DFT results

1. Pb3Zr2SnO9 (Pm): DFT (PBEsol) mean bond length between the Sn site and its 5 nearest neighbours 2.057 Å
2. monoclinic O5SnW (Pm, no. 6): DFT (PBE) mean bond length between the Sn site and its 5 nearest neighbours 2.060 Å
3. monoclinic HfO8Sn2Zr (Pm, no. 6): DFT (PBEsol) mean bond length between the Sn site and its 5 nearest neighbours 2.028 Å
4. monoclinic Se3Sn2Te3Zn2 (Cm, no. 8): PBE+D3(BJ) mean bond length between the Sn site and its 5 nearest neighbours 2.855 Å
5. monoclinic LaO6Sn2Ta (C2/m, no. 12): DFT (PBE) mean bond length between the Sn site and its 5 nearest neighbours 2.489 Å